DFT results

PBEsol run on diffusion of chlorine in bulk rhodium (remark: the same calculation in r2SCAN missed its lab check) finished: energy of the substitutional Cl above the most stable state of Cl there = 0.00 eV, energy of the pair of substitutional Cl and a vacancy on Rh sites above the most stable state of Cl there = 0.79 eV, energy of the Cl interstitial or interstitialcy above the most stable state of Cl there = 2.51 eV